First-principles data

DD-PBE0 gives N_O in amorphous In-Ga-Zn-O (In:Ga:Zn = 2:1:1) (where the host O had bonds of 1.79 Å to Ga, 1.93 Å to Zn and 2.08 Å to In) (remark: a learned potential made the glass; not checked against measurements, and a related check on crystals missed; one site in one model) a reaction energy of filling the O vacancy (negative if favourable) (from ½N2, charge 0 when empty and -1 when filled, Fermi level at the conduction band minimum) of 0.63 eV and a reaction energy of filling the O vacancy (negative if favourable) (from ½N2, charge +2 when empty and -1 when filled, Fermi level at the conduction band minimum) of -0.40 eV.
PBEsol ΔSCF on r2SCAN+rVV10 geometries predicts that an O atom (in OH; bonded to H, and to Si of the surface) of reacted HCOOH (split into OH (on Si) and CHO (on Co and Si)) on bare CoSi2(111), ending in a Si-Co-Si trilayer (coverage 0.91 per nm²) (remark: its lab check passed, but had no case like this; other products may be lower) has a core-level O 1s binding energy (from the Fermi level, calibrated to one measured line) of 531.33 eV.
r2SCAN+rVV10 predicts that the reaction PH3(g) → PH2* + H* (dissociative adsorption) at two atoms of one trimer (bare As and bare As) on clean GaAs(111)B(2×2) slab (1.66 nm² simulation cell) (remark: this method missed its lab check on barriers) has an activation barrier (from the adsorbed state) of 1.57 eV, a transition-state energy (relative to the separated reactants) of 1.33 eV, a reverse barrier of 1.35 eV and an overall barrier (largest rise from any state to a later one) of 1.57 eV.
r2SCAN predicts that Sb_Al in L12 Al3Sc (Pm-3m) (remark: not checked against measurements) has an isotropic principal value of the elastic dipole (positive if it expands the crystal) of 4.6 eV.
HSE06-D3(BJ)//r2SCAN+rVV10 gives the reaction aniline → NHPh* + H* (by N-H scission, opening one of the surface's Si-O bonds) on dried a-SiO2 with strained, exposed Si sites and 1.4 free OH/nm² (1.45 nm² periodic slab model) (remark: not checked against measurements; one patch of a glass that a learned potential made; the slab has a lower form) a reaction energy (from the separated reactants to the adsorbed products) of -2.09 eV.
PBE0-D3(BJ)/SMD//B3LYP-D4 with no outer waters gives the aqueous conversion of [Ga(C4H4O6)(H2O)4]⁺ (octahedral, singlet, ligand bound by 1 alcohol O and 1 carboxyl O, protonated at alcohol O and carboxyl O) to [Ga(C4H4O6)(H2O)3]⁺ (octahedral, singlet, ligand bound by 1 alcohol OH and 2 carboxyl O, protonated at alcohol O and coordinated alcohol O) (balanced by liquid water; ligand, in any protonation state: L-tartrate) (remark: not checked against measurements) a standard Gibbs energy change at 25 °C of 3.5 kJ/mol.
LDA predicts that Ti-doped m-Hf0.5Zr0.5O2 (P21/c), 18.8 cat% Ti (unstressed, disorder represented by a single Hf13Zr13Ti6O64 quasirandom cell) has a mean static permittivity (at fixed strain) of 21.1, a lowest principal static permittivity (at fixed strain) of 16.6, a middle principal static permittivity (at fixed strain) of 22.2 and a highest principal static permittivity (at fixed strain) of 24.6.
RPBE on r2SCAN+rVV10 geometries gives Co single atom on pristine 1T-phase HfSe2 monolayer, free-standing (remark: not checked against measurements; assumes that the spin changes freely) a barrier to pass through the sheet from where it lands of 1.43 eV and a barrier to pass through the sheet from its deepest site of 1.64 eV.